Q: What does DFT-PBEsol give for AgLiAl2Te4 (#82)?
A: The CBM effective mass is 0.17 mₑ.

Q: What does DFT-PBEsol give for ordered Ga0.4In0.6N (#139)?
A: The average DOS within approximately ±0.2 eV of the Fermi level is 0.097 states/eV per atom.